ZrHfO4 in Pc, Ga_Hf–Y_Zr, ordered alloy, ground-state structure in each charge state / r2SCAN meta-GGA (remark: the pair may not be bound; not checked against measurements) / relaxation volume ΔV_rel of the -2 charge state, Fermi energy at the valence band edge 6.8 Å³ / relaxation volume for q = -2, E_F at the CBM 2.6 Å³ / dE_f/dε_∥ ((001) biaxial strain, tension positive, charge state -2, E_F = E_VBM) -98 meV/% / slope of defect formation energy vs. tensile strain, uniaxial stress along [100], charge -2, Fermi level at the valence band edge -3 meV/%